DFT results

Formula	Space group	Case	Theory	Remark	Result	lab value
jacutingaite (HgPt$_2$Se$_3$)	-	(0001) facet	r²SCAN+rVV10	-	surface energy 0.46 J/m²	-
HfSnO$_4$	Cmmm	temperature: 300, grain: 20, mass of: Sn, mass: 178.5	Boltzmann equation in PET-MAD, on a structure that the potential relaxed and DFT didn't, with Sn's mass set to 178.5	-	share of the lattice thermal conductivity that is tunnelling between modes at 300 K by the Boltzmann equation in a learned potential, with one element's mass changed 0.65 %; share of the heat-carrying phonons' scattering that is by four-phonon collisions at 300 K by the Boltzmann equation in a learned potential, with one element's mass changed 3.6 %; free path beyond which half of the heat is carried at 300 K by the Boltzmann equation in a learned potential, with one element's mass changed 67.3 nm; lattice thermal conductivity along a at 300 K by the Boltzmann equation in a learned potential, with one element's mass changed 26.67 W/(m K); lattice thermal conductivity along b at 300 K by the Boltzmann equation in a learned potential, with one element's mass changed 27.13 W/(m K); lattice thermal conductivity along c at 300 K by the Boltzmann equation in a learned potential, with one element's mass changed 43.72 W/(m K)	-
Ga3OCl4	P-1	(010) surface	r²SCAN+rVV10	-	ionization energy 7.29 eV	-
La$_4$Ir$_6$O$_{19}$	I23	treated as non-magnetic	r2SCAN meta-GGA	-	calculated band gap 0.00 eV	-
SiBCP	P3m1	-	r2SCAN meta-GGA	-	formation energy -0.25 eV per atom	-
HoOCl	P4/nmm	-	HSE06 hybrid DFT	4f levels left out	calculated least direct gap 6.61 eV	-
Cs$_4$Mg$_7$Ge$_6$Sb$_{10}$	R3c	-	HSE06 hybrid DFT	-	calculated least direct gap 1.12 eV	-
NiAs-type AlAs	P6$_3$/mmc	-	r2SCAN meta-GGA	-	formation energy -0.31 eV per atom	AlAs (F-43m): formation enthalpy = -27.8 kcal/mol, or -0.603 eV/atom (298 K)